DFT results

## Al(CH3CH(CH3)O)I2 fragment on the aluminum-terminated Al3Ti(110) surface
rev-vdW-DF2 results
closest Al(ads)–Ti(surf) contact: 2.70 Å
shortest aluminum-aluminum bond from adsorbate to surface: 2.79 Å
closest O(ads)–Al(surf) contact: 1.88 Å
closest I(ads)–Al(surf) contact: 2.86 Å
C–C bond distance in the adsorbate: 1.52 Å
r(Al–O) within the adsorbate: 1.86 Å

## AlCpCl adsorbed on Al-terminated γ-TiAl(110)
rev-vdW-DF2 results
remark: some starts fell apart, so it may be short-lived
closest Al(ads)–Ti(surf) contact: 2.58 Å
shortest aluminum-aluminum bond from adsorbate to surface: 2.77 Å
closest Cl(ads)–Al(surf) contact: 2.42 Å
d_max(C-C) within the adsorbate: 1.45 Å
longest aluminum-carbon bond length in the adsorbate: 2.50 Å
r(Al–Cl) within the adsorbate: 2.39 Å